Calculated properties

| formula | symmetry | case | functional | remark | electron affinity [eV] |
|---|---|---|---|---|---|
| Ba3P4(010) surface | Fdd2 | 4.6 Å slab | HSE06@PBE | - | 1.48 |
| MgCdZnO3(100) surface | Imm2 | 5.0 Å slab | DFT-PBEsol | - | 4.27 |
| WSeTe | P-3m1 | two-dimensional crystal, number of layers: 1 | PBE+D3(BJ) | doubtful | 3.82 |
| SrPbCl4 | R-3m | (11-20) surface, 7.5 Å film | PBE0@PBE | - | 2.13 |
| Ga5P2As3(100) surface | Imm2 | 3.9 Å slab | DFT-PBEsol | - | 3.73 |
| MgZnTe2 | P3m1 | (11-20) surface, 8.8 Å film | PBE+D3(BJ) | - | 3.29 |
| LiZnSb(11-20) surface | P63mc | 6.5 Å slab | DFT-PBE | - | 4.05 |
| rutile ZnF2 | P42/mnm | (001) surface, 6.3 Å film | HSE06@PBE | - | 3.74 |